crystal & symmetry & case & functional & remark & result \\
\hline
titanium tungsten niobium oxide (TiW$_{2}$NbO$_{8}$) & #25 & palladium atom occupying a tungsten lattice site (Pd$_{W}$) (site 2 of 2), on 1 of 4 sublattice sites & DFT (r2SCAN) & - & energy of substitution -0.6 eV \\
MoMnAs & F-43m & (110) surface, 11.9 Å film & DFT (LDA) & doubtful: it includes the strain energy of another functional's geometry & surface formation energy 2.7 J/m² \\
TiVO4 & C2221 & (110) surface, 4.6 Å film & hybrid DFT (HSE06) & - & theoretical energy band gap 2.4 eV \\
yttrium scandium aluminum nitride (YSc$_{2}$Al$_{3}$N$_{6}$) & #10 & - & DFT (PBEsol) & - & mass per unit volume 4.407 g/cm³; mean nearest-neighbor separation 2.056 Å; cell length a 5.481 Å; b lattice parameter 3.083 Å; unit-cell edge length c 7.668 Å; conventional unit-cell parameter β 90.97 ° \\